First-principles data

Crystal, System, Method, Remark, Impurity segregation energy at the most favourable site with respect to a substitutional lattice site in bulk NiSi2 (negative = exothermic) [eV]
substitutional Al on the Ni site at the Σ3 (111)[1-10] symmetric tilt grain boundary in NiSi2 (fluorite structure), area per solute atom of 0.88 nm², PBEsol, not checked against measurements; the solute relaxes over 1 Å off that site, -1.60